DFT results

hydroxylated monoclinic HfO2(-111) surface (2.3 terminal OH/nm², 2.3 bridging OH/nm²), Hf atom (in C6H18HfN3; bonded to 3 N, and to 2 O of the surface) of reacted Hf(NMe2)4 (split into C6H18HfN3 (on Hf and O) and C2H7N (with H from the slab, with no bond to the surface)), surface coverage 0.76 nm⁻² by r2SCAN ΔSCF on r2SCAN+rVV10 geometries (remark: its lab check passed, but had no case like this; other products may be lower; less sure for a transition metal in a compound) → binding energy offset of the hafnium 4f7/2 photoemission peak from the substrate's own peak -0.74 eV, initial-state Hf 4f7/2 chemical shift referenced to the substrate signal -0.73 eV, Hf 4f7/2 final-state shift vs. the substrate line -0.01 eV